VN (P-6m2), Hf migration by the vacancy mechanism, on V's site, paired with a vacancy of V by DFT-r2SCAN (remark: a structure wasn't relaxed in its final electronic state) → QB(Hf, TS) from Bader charge analysis 2.06 e, transition-state hafnium magnetic moment 0.01 μ_B, relaxation volume at the saddle point 7.7 Å^3, nearest hafnium-nitrogen distance at the transition state 2.11 Å, nearest hafnium-vanadium distance at the transition state 2.68 Å
Si (P63/mmc), Hf on Si's site at the I3 (T2) stacking fault on (0001), charge 0 by r2SCAN (VASP) → net atomic charge of Hf from Bader analysis, site nearest the fault plane 1.5 e, distance from Hf on the site closest to the fault plane to its nearest Si neighbor 2.573 Å, off-site shift Δr(Hf) at the site closest to the fault 0.04 Å, Bader charge on Hf in the bulk-like region far from the fault 1.4 e, smallest hafnium–silicon separation well away from the fault 2.532 Å, off-center displacement of Hf far from the fault 1.04 Å
orthorhombic Hf0.5Zr0.5O2 between TiN(111) electrodes with 5.6 more O per nm², Hf atom (bonded to 6 O at 1.91 to 2.25 Å and 1 Cl at 2.42 Å; bonded to the added Cl; 3.0 Å into the orthorhombic Hf0.5Zr0.5O2 from the electrode's outer plane that the polarization points towards) at Cl on O's site (1.5 Å into the orthorhombic Hf0.5Zr0.5O2 from the electrode's outer plane that the polarization points towards) in a stack by DFT-r2SCAN (remark: one small model of the interface; the oxide has a head-to-head domain wall) → Bader atomic charge QB(Hf) in the electronic ground state 2.62 e, increase in electron population on the core-hole atom from states within about 1 eV of the Fermi energy 0.84
hydroxylated m-HfO2(-111) slab with 2.3 singly coordinated and 2.3 bridge-bonded OH groups per nm² of surface, surface Hf atom (bonded to 6 O, and to N of the adsorbate; 1.8 Å below the adsorbate-free surface's top heavy atom; one of 2 alike) beside the adsorbed product of the step O-H* + Ga(NMe2)3 → O-Ga(NMe2)2* + HNMe2, surface concentration Γ = 0.76 nm⁻² by r2SCAN on r2SCAN+rVV10 geometries (remark: the product may have lower forms) → Bader effective charge of hafnium in the ground state 2.64 e, Hf Bader charge (core-hole state, incl. hole charge) 2.76 e
β-Ga2O3 (C2/m), Ca on Ga's site next to Hf on Ga's site, charge 0, on the Ga site with 6 O at 1.94 to 2.07 Å, atom: Hf with 6 O at 1.96 to 2.16 Å, part of the defect by DFT-r2SCAN → ground-state partial charge on hafnium from Bader analysis 2.63 e
diamond(111) slab whose top C atoms each bear a single H, Hf atom (in Cl3Hf; bonded to 3 Cl, and to C of the surface) of the adsorbed product of the step C-H* + HfCl4 → C-HfCl3* + HCl, surface concentration Γ = 1.14 nm⁻² by r2SCAN on r2SCAN+rVV10 geometries (remark: the product may have lower forms; less sure, as electrons probably drifted into a level that the hole pulls down) → Hf Bader charge (core-hole state, incl. hole charge) 2.14 e, Bader electrons gained by the adsorbate upon core-hole creation (overestimates the charge transfer) 0.54
beta-Si3N4, P_Si-Hf_Si, charge -1, atom: Hf with 5 N at 2.01 to 2.30 Å, part of the defect by DFT-r2SCAN → ground-state partial charge on hafnium from Bader analysis 2.40 e
TiSi (No. 62), Hf diffusion by exchange with a vacancy, substituting for Ti, with an Ti vacancy partner, cell setting b < c < a by DFT-r2SCAN → QTAIM charge of Hf in the ground-state configuration 1.35 e, m_Hf, lowest-energy state 0 μ_B, relaxation volume Ω_rel of the lowest-energy state 2.6 Å^3, nearest hafnium-silicon separation in the lowest-energy state 2.61 Å, nearest hafnium-titanium separation in the lowest-energy state 3.18 Å
Hf dissolved interstitially in amorphous silicon nitride SiN:H with 20% H, charge state +4, averaged over the lowest-energy site in each cell by DFT-r2SCAN (remark: the glass is a bond-switching model) → Bader charge of Hf 2.50 e, net spin moment 0.0 μ_B
Hf adatom on free-standing 1H-WSe2 monolayer with a WSe_6 vacancy, one W removed with all six nearest Se, at its adsorption site by r2SCAN+rVV10 → Bader charge of Hf 1.54 e, Hirshfeld-partitioned spin magnetization on Hf 0.02 μ_B, net spin moment 2 μ_B, shortest Hf-Se distance 2.66 Å, shortest Hf-W distance 3.01 Å
substitutional Hf on the W site in amorphous WSi2, site-averaged by DFT-r2SCAN (remark: a learned potential made the glass) → Bader charge of Hf 1.39 e, Bader volume of Hf 12.7 Å^3, magnetic moment of the hafnium atom, m(Hf) 0 μ_B, distance from Hf to its nearest neighbor 2.58 Å
hexagonal La2O3, V_La-Hf_La, charge -2, on the O site with 4 La at 2.37 to 2.45 Å, atom: Hf with 6 O at 2.05 to 2.26 Å, part of the defect by DFT-r2SCAN → ground-state partial charge on hafnium from Bader analysis 2.57 e
HfZrO4 (No. 7), Ti_Hf-N_O, polar orthorhombic phase, Hf and Zr in alternate (001) planes, charge -1, on the O site with 2 Hf at 2.12 to 2.24 Å and 2 Zr at 2.15 to 2.26 Å, atom: Hf with 6 O at 2.08 to 2.27 Å and 1 N at 2.23 Å, 2.2 Å from the defect by DFT-r2SCAN → ground-state partial charge on hafnium from Bader analysis 2.62 e, defect-induced change in the Bader charge on hafnium -0.04 e
amorphous Ta4N with one added Hf atom, relaxed from the largest voids, site-averaged by DFT-r2SCAN (remark: a learned potential made the glass) → Hf Bader charge at the local minimum 1.00 e, atomic volume of Hf at its relaxed site from Bader analysis 14.5 Å^3, μ(Hf) at the equilibrium site 0 μ_B, minimum interatomic distance to Hf at its resting site 2.31 Å